Task: estimate the PBEsol on HSE06 geometries result for interstitial Ti in wurtzite GaN (space group P63mc) (charge +1, spin 3/2, about C3v symmetry, nucleus: Ga with 4 N at 1.94 to 1.95 Å, 5.63 Å from the atom with the most spin, mean of 3 alike) (remark: the ground state is unsure).
Answer: ⁶⁹Ga nuclear quadrupole coupling eQV_zz/h 2.58 MHz and integrated spin magnetization in the atom's Voronoi volume 0.003 electrons